Calculated properties

r²SCAN run on hexagonal lanthanum rhodium platinum boride LaRh3PtB (P6/mmm, no. 191) finished: intraband plasma frequency = 3.74 eV, Fermi velocity v_F (rms) = 3.25 ×10⁵ m/s, resistivity–mean free path product (ρλ) = 12.7 ×10⁻¹⁶ Ω m², lowest Drude plasma frequency = 3.01 eV, ω_p,max = 4.89 eV, product of bulk resistivity and mean free path (ρ_0λ) along the optimal axis = 7.65 ×10⁻¹⁶ Ω m²